DFT results

Calculations on N incorporated on the O sublattice (NO) (site 1 of 12) in WRe3O12 (No. 25) (dopant: N, 8.33%) with rVV10 (remark: doubtful: the average over energy may be far from the value at the Fermi level itself, and can even change the other way) yield an electronic density of states near the Fermi level (within about 0.4 eV) of 0.299 states/eV per atom.
With GGA-PBE, we obtain for Hf incorporated on the Zr sublattice (HfZr) in AuBe5-type ZrNi5 (No. 216) (1-in-4 replacement) (remark: doubtful) an electronic density of states near the Fermi level (within about 0.4 eV) of 1.132 states/eV per atom, a spin polarization near E_F of -18.21 % and a total magnetic moment per cell of 2.223 μ_B.
With LAK, we obtain for Ga incorporated on the Si sublattice (GaSi) (next to 4 Ge) in Ge3Si2C (No. 156) (1-in-8 replacement) an electronic density of states near the Fermi level (within about 0.4 eV) of 0.114 states/eV per atom.
With LDA, we obtain for neutral antisite Ti on the Al sublattice (TiAl) (13-fold site) in Ti6Ir7Al16 (No. 225) (periodic cell with 29 atoms) an electronic density of states near the Fermi level (within about 0.4 eV) of 0.497 states/eV per atom.